Computed values

formula	case	functional	remark	result
inward diffusion of C at the Ni-terminated δ-Ni2Si(100) surface	axes b < a < c, 1.9 C atoms/nm², from its most stable site up to 2.15 Å deep to that 2.15 to 4.3 Å deep	RPBE + harmonic transition-state theory on rescaled rev-vdW-DF2 geometries and vibrations	not checked against measurements; the saddle leads to a state with a displaced host atom	common logarithm of the first-order rate constant (s⁻¹) at 200 °C -1.3; common logarithm of the first-order rate constant (s⁻¹) at 300 °C 1.2; common logarithm of the first-order rate constant (s⁻¹) at 400 °C 2.9
inward hopping of Cl atoms at the RhAl(110) surface with Al/Rh termination	1.3 chlorine atoms per square nanometre, from its most stable site on the surface to its most stable site 2.15 to 4.3 Å down	r2SCAN+rVV10 + harmonic transition-state theory on rescaled rev-vdW-DF2 geometries and vibrations	not checked against measurements; the saddle leads to a state with a displaced host atom	common logarithm of the first-order rate constant (s⁻¹) at 200 °C -84.0; common logarithm of the first-order rate constant (s⁻¹) at 300 °C -67.2; common logarithm of the first-order rate constant (s⁻¹) at 400 °C -55.5
Na₂Si₂O₅ (amorphous)	reaction Na-O + NH3 → Na-NH2 + H-O of one molecule with one Na-O bond, one reaction site selected for a low transition state, bond length 2.27 Å, 4 O on the attacked Na, 1 Si and 3 Na on the leaving O, angles to that bond at O of 88°, 120° and 139°	transition-state theory on r2SCAN+rVV10	not checked against measurements; a learned potential made the glass; other bonds change too; may be several orders of magnitude too high; the search is unsure in glasses with a metal; rough, as the saddle's unstable mode wasn't resolved; a higher saddle may lie on the way; no tunnelling or back reaction	intrinsic rate constant at 25 °C with the molecule in place at the bond (log10 of the value in s⁻¹) -6.5
amorphous GeSe2	reaction Ge-Se + HCl → Ge-Cl + H-Se of one molecule with one Ge-Se bond, at one 2.4 Å bond picked for a low product, with the attacked Ge bonded to 4 Se, and the leaving Se to 2 Ge at an angle of 79° to the bond	transition-state theory on r2SCAN+rVV10	not checked against measurements; a learned potential made the glass; may be several orders of magnitude too high; the highest of 3 saddles; no tunnelling or back reaction	intrinsic rate constant at 25 °C with the molecule in place at the bond (log10 of the value in s⁻¹) -2.0; log10 of the number of reactions per bond per second at 25 °C when equilibrated with the gas at 1 bar -2.1
outward diffusion of N at the Al-terminated NiAl(100) surface	1.5 N atoms/nm², from its most stable site up to 2.15 Å deep to that on the surface	BEEF-vdW + harmonic transition-state theory on rescaled rev-vdW-DF2 geometries and vibrations	not checked against measurements	common logarithm of the first-order rate constant (s⁻¹) at 200 °C 10.4; common logarithm of the first-order rate constant (s⁻¹) at 300 °C 10.9; common logarithm of the first-order rate constant (s⁻¹) at 400 °C 11.2
outward diffusive transport of S at the mixed Si–Ti termination of Ti₅Si₃(0001)	2.1 S atoms/nm², from the lowest-energy site at a depth of 2.15–4.3 Å to the lowest-energy site within 2.15 Å below the surface	rev-vdW-DF2 + harmonic transition-state theory	not checked against measurements	common logarithm of the first-order rate constant (s⁻¹) at 200 °C -26.8; common logarithm of the first-order rate constant (s⁻¹) at 300 °C -19.9; common logarithm of the first-order rate constant (s⁻¹) at 400 °C -15.0
near-surface diffusion of atomic B into the Rh(110) slab	θ_B = 1.6 atoms/nm², lowest surface minimum → lowest subsurface minimum ≤ 2.15 Å deep	RPBE + harmonic transition-state theory on rescaled rev-vdW-DF2 geometries and vibrations	not checked against measurements	common logarithm of the first-order rate constant (s⁻¹) at 200 °C 6.6; common logarithm of the first-order rate constant (s⁻¹) at 300 °C 7.7; common logarithm of the first-order rate constant (s⁻¹) at 400 °C 8.5
GeSe (amorphous)	reaction Ge-Se + CH3OH → Ge-OCH3 + H-Se of one molecule with one Ge-Se bond, at one 2.41 Å bond picked for a low transition state and for a low product, with the attacked Ge bonded to 1 Se and 3 Ge, and the leaving Se to 2 Ge at an angle of 113° to the bond	transition-state theory on r2SCAN+rVV10	not checked against measurements; a learned potential made the glass; may be several orders of magnitude too high; the attacked bond doesn't fully break; no tunnelling or back reaction	intrinsic rate constant at 25 °C with the molecule in place at the bond (log10 of the value in s⁻¹) -12.6; log10 of the number of reactions per bond per second at 25 °C when equilibrated with the gas at 1 bar -12.6
amorphous InGaZnO4	reaction In-O + NH3 → In-NH2 + H-O of one molecule with one In-O bond, at one 2.09 Å bond picked for a low transition state, with the attacked In bonded to 5 O, and the leaving O to 1 Zn and 2 In at angles of 93° and 132° to the bond	transition-state theory on r2SCAN+rVV10	not checked against measurements; a learned potential made the glass; other bonds change too; may be several orders of magnitude too high; the search is unsure in glasses with a metal; rough, as the saddle's unstable mode wasn't resolved; a higher saddle may lie on the way; no tunnelling or back reaction	intrinsic rate constant at 25 °C with the molecule in place at the bond (log10 of the value in s⁻¹) 2.2
TiSi₂O₆ (amorphous)	reaction Ti-O + NH3 → Ti-NH2 + H-O of one molecule with one Ti-O bond, one 1.82 Å bond chosen for a low-energy saddle point, first coordination shell 6 O around the attacked Ti and 1 Si + 1 Ti around the leaving O, whose bond angle is 140°	transition-state theory on r2SCAN+rVV10	not checked against measurements; a learned potential made the glass; other bonds change too; the search is unsure in glasses with a metal; includes the molecule's move from another atom, where it may react more easily; the attacked bond doesn't fully break; no tunnelling or back reaction	intrinsic rate constant at 400 °C with the molecule in place at the bond (log10 of the value in s⁻¹) 4.5; intrinsic rate constant at 900 °C with the molecule in place at the bond (log10 of the value in s⁻¹) 7.8
inward diffusion of N at the stepped Ru(10-15) surface	1.0 N atoms/nm², from its most stable site on the surface to that up to 2.15 Å deep	BEEF-vdW + harmonic transition-state theory on rescaled rev-vdW-DF2 geometries and vibrations	the same calculation in rev-vdW-DF2 missed its lab check	common logarithm of the first-order rate constant (s⁻¹) at 200 °C -4.2; common logarithm of the first-order rate constant (s⁻¹) at 300 °C -1.2; common logarithm of the first-order rate constant (s⁻¹) at 400 °C 0.9
outward migration of fluorine at Cu(111)	subsurface (up to 2.15 Å deep) → surface, most stable site of each, for the weakest-bound F at 5.9 atoms/nm² (3/cell), others still adsorbed	RPBE + harmonic transition-state theory on rescaled rev-vdW-DF2 geometries and vibrations	not checked against measurements; a host atom moved far off its site; metastable, as a structure with another adatom moved lies lower; a lower route may have been missed; rough, as the saddle is mainly a motion of other atoms; the saddle leads to a state with another adatom moved	common logarithm of the first-order rate constant (s⁻¹) at 200 °C 12.1; common logarithm of the first-order rate constant (s⁻¹) at 300 °C 12.2; common logarithm of the first-order rate constant (s⁻¹) at 400 °C 12.3
amorphous SiBCN with 8% H (modelled as Si28B24N54C8H10)	reaction B-C + CH3OH → B-OCH3 + H-C of one molecule with one B-C bond, at one 1.65 Å bond picked for a low transition state, with the attacked B bonded to 2 N and 1 C, and the leaving C to 3 B and 1 Si at angles of 103°, 113° and 117° to the bond	transition-state theory on r2SCAN+rVV10	not checked against measurements; the glass is a bond-switching model; this glass's gap and easiest reactions may be those of defects; no tunnelling or back reaction	intrinsic rate constant at 400 °C with the molecule in place at the bond (log10 of the value in s⁻¹) 2.0; log10 of the number of reactions per bond per second at 400 °C when equilibrated with the gas at 1 bar -2.3; intrinsic rate constant at 900 °C with the molecule in place at the bond (log10 of the value in s⁻¹) 6.7; log10 of the number of reactions per bond per second at 900 °C when equilibrated with the gas at 1 bar 0.5
GeS₂ (amorphous)	reaction Ge-S + H2 → Ge-H + H-S of one molecule with one Ge-S bond, one representative site, d(Ge–S) = 2.26 Å, ∠Ge–S–Ge = 83°, attacked Ge bound to 4 S, leaving S to 2 Ge	transition-state theory on r2SCAN+rVV10	not checked against measurements; a learned potential made the glass; may be several orders of magnitude too high; no tunnelling or back reaction	intrinsic rate constant at 25 °C with the molecule in place at the bond (log10 of the value in s⁻¹) -24.3; log10 of the number of reactions per bond per second at 25 °C when equilibrated with the gas at 1 bar -27.7
migration of the P atom deeper into tetragonal WSi₂ at its Si-terminated (112) surface	θ_P = 1.2 atoms/nm², lowest surface minimum → lowest subsurface minimum ≤ 2.15 Å deep	RPBE + harmonic transition-state theory on rescaled rev-vdW-DF2 geometries and vibrations	not checked against measurements; rough, as the saddle is mainly a motion of other atoms; the saddle leads to a state with a displaced host atom	common logarithm of the first-order rate constant (s⁻¹) at 200 °C -37.4; common logarithm of the first-order rate constant (s⁻¹) at 300 °C -28.7; common logarithm of the first-order rate constant (s⁻¹) at 400 °C -22.5
near-surface diffusion of atomic H into the Pd(111) slab	H coverage 15.1 nm⁻² (9 atoms/cell), the most weakly held atom hopping from its lowest-energy site in the top 2.15 Å to its lowest-energy site 2.15–4.3 Å down, the rest remaining on the surface, no tunneling	BEEF-vdW + harmonic transition-state theory on rescaled rev-vdW-DF2 geometries and vibrations	not checked against measurements	common logarithm of the first-order rate constant (s⁻¹) at 200 °C 10.2; common logarithm of the first-order rate constant (s⁻¹) at 300 °C 10.6; common logarithm of the first-order rate constant (s⁻¹) at 400 °C 10.9
migration of atomic fluorine out toward the stepped (321) face of molybdenum	most weakly bound atom of a 10.8 atoms/nm² F adlayer (6 per cell), the rest remaining adsorbed, from its most stable site at a depth of 2.15–4.3 Å to its most stable subsurface site within 2.15 Å of the surface	BEEF-vdW + harmonic transition-state theory on rescaled rev-vdW-DF2 geometries and vibrations	not checked against measurements	common logarithm of the first-order rate constant (s⁻¹) at 200 °C 10.3; common logarithm of the first-order rate constant (s⁻¹) at 300 °C 10.8; common logarithm of the first-order rate constant (s⁻¹) at 400 °C 11.1
Zr₂Al₂O₇ (amorphous)	reaction Zr-O + NH3 → Zr-NH2 + H-O of one molecule with one Zr-O bond, for a single typical 2.02 Å bond, target Zr 7-fold coordinated by O, leaving O attached to 1 Al and 2 Zr at 106° and 121° to the bond	transition-state theory on r2SCAN+rVV10	not checked against measurements; a learned potential made the glass; other bonds change too; the search is unsure in glasses with a metal; includes the molecule's move from another atom, where it may react more easily; the attacked bond doesn't fully break; no tunnelling or back reaction	intrinsic rate constant at 400 °C with the molecule in place at the bond (log10 of the value in s⁻¹) 10.9; intrinsic rate constant at 900 °C with the molecule in place at the bond (log10 of the value in s⁻¹) 11.9